Calculated properties

O at the Σ3 (111)[1-10] STGB in bcc W, interstitial solute, areal density 1.44 nm⁻²; DFT-r2SCAN; min. O-W interatomic distance, d_min: 2.14 angstrom; net Bader charge of the O solute atom: -1.28 e; solute-induced expansion normal to the boundary (relative to the clean boundary): 0.02 angstrom
the gas-phase ion-pair formation e⁻ + CF3OCHF2 → CHF2O⁻ + CF3⁺ + e⁻, parent molecule: difluoromethyl trifluoromethyl ether; r2SCAN-D4//ωB97X-D3(BJ) (remark: not checked against measurements); thermochemical onset at 0 K: 9.61 eV
the gas-phase dissociative ionization e⁻ + Ta(O)H2 → TaH2 + O⁺ + 2 e⁻; r2SCAN-D4//ωB97X-D3(BJ) (remark: not checked against measurements; a ground state's spin is unsure); thermochemical onset at 0 K: 22.29 eV
glassy HfSiO4, reaction Si-O + H2 → Si-H + H-O of one molecule with one Si-O bond, reaction at Si in 4-fold O coordination, cleaving a representative 1.65 Å bond to O that is linked to 1 Si and 2 Hf at 95° and 127° to the cleaved bond; r2SCAN+rVV10 (remark: barely checked against measurements; a learned potential made the glass; other bonds change too; probably about 0.2 eV too low, to judge by coupled cluster on molecules; the search is unsure in glasses with a metal; a higher saddle may lie on the way); energy of the activated complex relative to the free gas and the bare glass: 2.58 eV; activation energy Ea from the lowest-energy pre-reaction state at the bond: 2.66 eV